Computed values

Within r²SCAN+rVV10, rutile-phase TiO2 doped substitutionally with 1 Al in place of Ti and interstitially with 1 H per 8 formula units (lowest-energy configuration found, (110) film coherently strained to SnO2, space group P1) (remark: not checked against measurements) is found to have a mean distance between aluminum and its coordinating neighbours of 1.975 Å, a shortest bond distance involving aluminum of 1.950 Å, an Al effective coordination number of 6, a maximum aluminum offset with respect to its site in the ideal structure of 0.12 Å, a mean distance between titanium and its coordinating neighbours of 1.925 Å and a shortest bond distance involving titanium of 1.741 Å.
Mo incorporated on the In sublattice in InP (indium(III) phosphide) was studied in r²SCAN+rVV10 with HSE06 band edges, where its highest stable defect charge state equals 1 e.
Within RPBE//rev-vdW-DF2, the molybdenum (111) surface with adsorbed NO (slab cell with a surface area of 1.2 nm²) is found to have an E_ads per adsorbate at 0.8 nm⁻² (average, negative = bound) of -2.71 eV, an E_ads per adsorbate at 3.3 nm⁻² (average, negative = bound) of -2.83 eV, an E_ads per adsorbate at 7.5 nm⁻² (average, negative = bound) of -2.49 eV and an E_ads per adsorbate at 9.2 nm⁻² (average, negative = bound) of -2.31 eV.
Within PBE0-D3(BJ), the gas-phase reaction Zr(NEtMe)4 → ZrH(NEtMe)3 + MeN=CHMe (remark: not checked against measurements) is found to have a reaction enthalpy at 298 K of 170.9 kJ mol⁻¹ and an entropy of reaction at 298 K and 1 bar of 165 J/(mol K).